According to rev-vdW-DF2, the reaction AlCl3* → AlCl2* + Cl* on Al-terminated γ-TiAl(110) precovered with 4.4 N(CH3)2 per nm² (supercell area of 1.37 nm²) (remark: the saddle has no imaginary mode on a rigid slab; the layer rearranges into a higher form than its reference, and a lower one may exist) has a d(Al–Cl) at the transition state for the bond being cleaved of 2.50 Å, a net Bader charge of the adsorbate at the transition state of -0.54 e and a ZPE correction to the forward barrier of -0.02 eV.